Computed values

According to r²SCAN+rVV10, the band of the Si-O stretch of OH bonded to Si (the higher in wavenumber of 2 such; one mode per cell) at the reacting site before the step O-H* + O-HfCl3* → (O)2HfCl2* + HCl (earlier: HfCl4 binds at O-H and loses Cl as HCl) on a-SiO2 (4.1 OH/nm²) (computational cell 1.5 nm² in area) (remark: one small patch, and a learned potential made the glass) has a d_avg of the bonds involved in the stretching mode of 1.590 Å, a k_∥ (Cartesian, interatomic, along the bond) of 32.8 eV/Å² and a contribution of the assigned motion to the band of 70 %.